DFT results

Calculations on EtSH adsorbed on fluorinated rutile TiO2(110), with 5.2 terminal F and 5.2 bridging F per nm² (intact molecule, surface coverage 0.87 nm^-2) with r2SCAN+rVV10 (remark: not checked against measurements; depends on the slab's thickness; the surface is metastable, as it has a lower form) yield an E_slab+ads − E_slab − E_ads,free of -0.45 eV. With HISS + one-dimensional multiphonon theory with HSE06 coupling, we obtain for Cd on Si's site in α-quartz SiO2 [P3221] (net spin 1 μB at charge -1 and 0 μB at charge -2) (remark: the carrier changes its orbital on the way; from an extrapolated curve; other routes probably dominate; such values missed their lab check badly, and real capture can be far faster) a direct non-radiative multiphonon capture cross-section for holes at 300 K, defect initially in charge state -2 of 1.1e-22 cm². With RPBE//rev-vdW-DF2, we obtain for the loss of one H atom from adsorbed CH₃OH to the Mo(110) surface, leaving CH₂OH* and H*, at a bromine precoverage of 6.2 atoms per nm² (lateral cell area: 1.12 nm²) a forward barrier Ea,fwd, referenced to the adsorbed reactant of 1.25 eV, a reverse Ea relative to isolated adsorbed products of 0.96 eV and a difference in gas-referenced transition-state energy between the covered and clean surfaces (covered − clean) of 0.58 eV. Calculations on CHCHNH₂(ads) on NiSi₂(111) with Si termination with r2SCAN+rVV10//rev-vdW-DF2 (remark: the same calculation in rev-vdW-DF2 missed its lab check) yield a formation energy relative to CH₄(g), NH₃(g) and H₂(g) of 2.32 eV. With LDA on r2SCAN+rVV10 geometries, we obtain for an unsupported 8-cation-layer (101) slab cleaved from ferroelectric o-HfO₂ (Pca21) (c-axis polarization, per 36 Å² cell: 2 extra OH⁻ on the positive side, 2 extra H⁺ on the negative side) (remark: not checked against measurements) a relative energy of the parent bulk polymorph, referenced to bulk monoclinic P21/c of 48.6 meV per cation. Calculations on Sr2Pd3P3 [Immm] (r2SCAN structure, axes a < b < c) with r2SCAN + spin-orbit coupling yield a product of bulk resistivity and electron mean free path for current along a, with constant mean free path of 21.3 ×10⁻¹⁶ Ω m², a ρ₀λ product along b (constant mean free path approximation) of 22.8 ×10⁻¹⁶ Ω m², a c-axis ρ₀λ figure of merit in the constant-mean-free-path approximation of 69.4 ×10⁻¹⁶ Ω m² and a product of bulk resistivity and electron mean free path ρ0λ (constant λ, conductivity averaged over directions) of 28.5 ×10⁻¹⁶ Ω m². Calculations on an O atom (bonded to 2 In, 1 Ga and 1 Zn; 3.96 Å from the defect) at an O vacancy (charge +2; the missing O was bonded to 1 In and 2 Ga; nearest metals Ga at 2.0 Å, In at 2.1 Å, Ga at 2.3 Å, Zn at 2.7 Å and In at 3.4 Å) in amorphous multicomponent oxide with In, Ga and Zn cations in a mole ratio of 3:1:1 with DFT (r2SCAN) (remark: such values missed their lab check; a learned potential made the glass) yield a ¹⁷O NMR quadrupolar coupling parameter C_Q of -2.46 MHz and an asymmetry parameter η of the electric field gradient tensor of 0.89. With B3LYP-D4/C-PCM with no outer waters, we obtain for [WO(OH)₂(H₂O)₃]⁺ in aqueous solution (distorted octahedral, S = 1/2) a highest normal-mode frequency (harmonic) of 3811 cm^-1.